AlGa2InO6 [R3], V_In (q = 0) center, relative to the pure elements, supercell of 40 atoms; MACE-MPA-0 (machine-learned potential); E_form 7.38 eV
Al2CuIr [Pmmm], V_Ir (q = 0) center, -3% biaxial (100) strain, 32-atom supercell, elemental reference states; PBE; E_form 1.26 eV
antifluorite dilithium oxide, V_Li (q = 0) center, supercell size: 48 atoms, chemical potential limit: Li-rich; PBE (remark: doubtful: it includes the strain energy of another functional's geometry); E_form 3.44 eV
ordered Sn0.2Ge0.2Si0.6 [R3m], V_Si (q = 0) center (site 5 of 6), relative to the pure elements, supercell of 30 atoms; PET-MAD-S 1.6 (machine-learned potential); E_form 3.62 eV
Hf2Si2PI [P4mm], V_Hf (q = 0) center (next to 4 P and 4 Si), relative to the pure elements, supercell of 24 atoms; r2SCAN (remark: doubtful: it includes the strain energy of another functional's geometry); E_form 5.62 eV
Ga2Al2SnO8 [C2/m], neutral Al vacancy, 39-atom cell, from the pure elements; r2SCAN; E_form 13.13 eV
CdBeSi2P4 [I-4], V_Cd (q = 0) center, relative to the pure elements, supercell of 32 atoms; PBE; E_form 2.57 eV
ordered Hf0.4Zr0.6N [C2/m], H_i (q = 0) center, relative to the pure elements, supercell of 30 atoms; SevenNet-0 (machine-learned potential); E_form 0.77 eV